r2SCAN+rVV10 predicts that an O dangling bond with a single Hf back neighbor near the interface of an amorphous HfO₂ film on monolayer WSe₂ (1.3 Å into the a-HfO₂ from interface 1) (remark: one site in one model; one charge is only metastable; includes a wider rearrangement of the stack; the same calculation in HSE06 missed its lab check) has a Fermi level at the +1/-1 charge-state crossover, relative to the monolayer WSe₂ VBM of -0.13 eV.
TASK predicts that an N vacancy with added H near the interface of h-BN on monolayer WSe2 (1.9 Å into the h-BN from interface 1) (remark: one site in one model; one charge is only metastable; includes a wider rearrangement of the stack; its depth differs with its charge; the same calculation in HSE06 missed its lab check) has a Fermi level at the +2/0 charge-state crossover, relative to the monolayer WSe₂ VBM of -0.32 eV and a Fermi level at the +1/0 charge-state crossover, relative to the monolayer WSe₂ VBM of -0.77 eV.